Simulation summary

PET-MAD-S 1.6 (machine-learned potential) predicts that the rubidium thallium telluride RbTlTe [Pnma, no. 62] has a lowest zone-center optical phonon frequency (negative if imaginary) of 17.16 1/cm.

rev-vdW-DF2 predicts that W2Mo2Se7Te [Pm] (+1.5% biaxial strain in the (100) plane, other dimensions held) has an electron effective mass of 0.78 mₑ.

optB88-vdW predicts that ordered W0.25Mo0.75SSe [P3m1, no. 156] (+1% biaxial strain in the (0001) plane) has a calculated smallest direct gap of 0.754 eV.

WC predicts that the strontium nickel germanide SrNi2Ge2 [I4/mmm, no. 139] has a mean atomic volume of 17.4 Å³ per atom.